| crystal | space group | system | functional | result |
|---|---|---|---|---|
| trigonal LiNaB2C2 | P-3m1 | - | DFT (r2SCAN) | net spin moment 0.00 μ_B/atom |
| Th3Ir3PbSn2 | Amm2 | - | DFT-PBEsol | net spin moment 0.00 μ_B/atom |
| cubic RuMg2H6 | Fm-3m | point defect Li_{Mg} | r²SCAN, against HSE06's band edges | donor level below the CBM 2.71 eV; dopant acceptor level above the VBM 1.82 eV; deepest defect level measured from the nearest band edge 1.82 eV |
| monoclinic Sr3H10B2F2 | C2/m | - | DFT (r2SCAN) | decomposition energy (negative if stable) 1 meV/atom |